DFT results

PBE+U gives Ba2Sc2NiO6 (space group I4mm) a formation energy of -3.06 eV per atom.

GGA-PBE gives cubic barium vanadium oxide BaVO$_{3}$ (space group Pm$\bar{3}$m, #221) an elastic constant C44 of 127.9 GPa, a Poisson's ratio (Hill average) of 0.220, a longitudinal speed of sound in a polycrystal of 6.781 km/s, a transverse speed of sound in a polycrystal of 4.065 km/s and an elastic Debye temperature of 574.9 K.

MACE-MPA-0 (machine-learned potential) gives orthorhombic MgAl$_{3}$ intermetallic (space group Cmmm, #65) (+3% biaxial strain in the (001) plane) (remark: without LO-TO splitting) a highest zone-center phonon of 261 cm⁻¹.

GGA-PBEsol gives cubic potassium sodium oxide KNaO (space group F$\bar{4}$3m, #216) (at 15 GPa) a calculated band gap of 2.59 eV.

GGA-PBEsol gives monoclinic titanium ruthenium oxide TiRu$_{3}$O$_{8}$ (space group P2/m, #10) a lowest optical phonon at the zone centre (negative if imaginary) of -110.5 cm⁻¹.

rigid-ion Morse (force field) predicts that CoZn5O6 (space group P3m1) (+2% biaxial strain in the (0001) plane) has a volume of 11.8 Å³ per atom.

GGA-PBEsol gives SrCaTi2O6 (space group I-42m) (-4.5% biaxial strain in the (001) plane, other dimensions held) a mean distance to the nearest neighbour of 1.998 Å, a shortest distance from O to its first shell of neighbours of 1.882 Å and a longest distance from O to its first shell of neighbours of 1.952 Å.

GGA-PBE gives cubic VGa$_{3}$ intermetallic (space group Pm$\bar{3}$n, #223) (at 20 GPa) (remark: not the ground state) a magnetic moment of 0.10 μB per atom.